We ran GGA-PBEsol on the band of the rock of NH2 bonded to Si (one mode per cell) at the reacting site after the step N-H* + SiH3(NiPr2) → N-SiH3* + HNiPr2 on β-Si3N4(0001) covered with NH2 (6.0 nm⁻²) and NH (6.0 nm⁻²) (in-plane cell area of 1.5 nm²) (remark: not checked against measurements; the product may have lower forms) and found that its out-of-plane IR intensity per cell is 0.0 km/mol. When the band of the bend of OH bonded to two Hf (the 2nd highest in wavenumber of 4 such; one mode per cell) at the reacting site after the step O-H* + O-HfCl3* → (O)2HfCl2* + HCl (earlier: HfCl4 binds at O-H and loses Cl as HCl; one surface proton had also moved) on hydroxylated (001)-oriented monoclinic HfO2 surface with 7.6 × 10¹⁴ bridging OH/cm² (in-plane cell area of 1.1 nm²) is calculated with r²SCAN+rVV10 (remark: not checked against measurements; the product may have lower forms), the out-of-plane IR intensity per cell is 52 km/mol. When the band of the C-C stretch of CH3 bonded to C (mixed with the N-C stretch of CH2 bonded to C and N; the 3rd highest in wavenumber of 3 such; 2 modes per cell) at the reacting site after the step Hf(NEtMe)4 → Hf(NEtMe)3* + NEtMe* on unpassivated Si(100) reconstructed into asymmetric dimers with p(2×2) periodicity (in-plane cell area of 1.2 nm²) is calculated with GGA-PBEsol (remark: not checked against measurements; the product may have lower forms), the out-of-plane IR intensity per cell is 13 km/mol. We ran GGA-PBEsol on the band of the O-H stretch of hydrogen-bonded OH bonded to Si (one mode per cell) at the reacting site before the step O-HfCl3* + glycol → O-HfCl2(OCH2CH2OH)* + HCl (earlier: HfCl4 binds at O-H and loses Cl as HCl) on α-cristobalite SiO2(101) with 4.9 single silanols per nm² (1.6 nm² cell) (remark: not checked against measurements; rough, from few k-points) and found that its IIR per cell (in-plane, x + y) is 800 km/mol. We ran GGA-PBEsol on the band of the rock of CH3 bonded to Si (the 3rd highest in wavenumber of 3 such; one mode per cell) at the reacting site after the step Si-H* + SiMe3(NMe2) → Si-SiMe3* + HNMe2 on H-terminated 4H-SiC(0001) (one H per surface Si atom) (in-plane cell area of 1.0 nm²) (remark: not checked against measurements; the product may have lower forms) and found that its out-of-plane IR intensity per cell is 0.0 km/mol. When the band of the symmetric Si-O stretch of O bonded to Ga and Si (mixed with the Ga-O stretch of O bonded to Ga and Si; one mode per cell) at the reacting site after the step O-H* + O-SiH2(NEt2)* → (O)2SiH2* + HNEt2 (earlier: SiH2(NEt2)2 binds at O-H and loses NEt2 as HNEt2) on amorphous InGaZnO4 with 6.9 OH per nm² (1.2 nm² cell) is calculated with r²SCAN+rVV10 (remark: not checked against measurements; one small patch, and a learned potential made the glass; the product may have lower forms), the out-of-plane IR intensity per cell is 57 km/mol. We ran GGA-PBEsol on the band of the twist of CH2 bonded to three Ru (mixed with the antisymmetric Ru-C stretch of CH2 bonded to three Ru; one mode per cell) at the reacting site after the step Me* → CH2* + H* (earlier: Me is adsorbed alone) on pristine Ru(0001) (in-plane cell area of 1.0 nm²) (remark: not checked against measurements; the product may have lower forms) and found that its out-of-plane IR intensity per cell is 0.0 km/mol. We ran rev-vdW-DF2 on the band of the W-F stretch of F bonded to W (one mode per cell) at the reacting site before the step WF4* → WF3* + F* (earlier: WF6 dissociates at its bond to F, then the fragment gives F to the face) on pristine Mo(110) (in-plane cell area of 1.1 nm²) (remark: not checked against measurements) and found that its out-of-plane IR intensity per cell is 35 km/mol. We ran r²SCAN+rVV10 on the band of the antisymmetric Mo-O stretch of O bonded to Mo (one mode per cell) at the reacting site after the step Ge-H* + MoO2Cl2 → Ge-MoO2Cl* + HCl on hydrogen-terminated germanium (111) with one hydrogen atom on every surface atom (in-plane cell area of 1.2 nm²) (remark: not checked against measurements; the product may have lower forms) and found that its out-of-plane IR intensity per cell is 0.0 km/mol. When the band of the antisymmetric N-C stretch of CH3 bonded to N (mixed with the rock of CH3 bonded to N; the lower in wavenumber of 2 such; one mode per cell) at the reacting site before the step SiMe3* → SiMe2* + Me* (earlier: SiMe3(NMe2) dissociates at its bond to NMe2) on bare Al(111) (1.1 nm² cell) is calculated with rev-vdW-DF2 (remark: not checked against measurements), the out-of-plane IR intensity per cell is 0.0 km/mol. When the band of the symmetric N-C stretch of CH3 bonded to N (mixed with the rock of CH3 bonded to N; one mode per cell) at the reacting site after the step SiMe3(NMe2) → SiMe3* + NMe2* on bare (10-10) facet of GaN (in-plane cell area of 1.0 nm²) is calculated with GGA-PBEsol (remark: not checked against measurements; the product may have lower forms), the out-of-plane IR intensity per cell is 9.3 km/mol. When the band of the rock of CH3 bonded to Si (4 modes per cell) at the reacting site after the step O-H* + SiMe2(NMe2)2 → O-SiMe2(NMe2)* + HNMe2 on OH-terminated α-Al2O3(0001) with 15.3 bridging OH nm⁻² (in-plane cell area of 1.4 nm²) is calculated with rev-vdW-DF2 (remark: not checked against measurements; the product may have lower forms), the out-of-plane IR intensity per cell is 12 km/mol.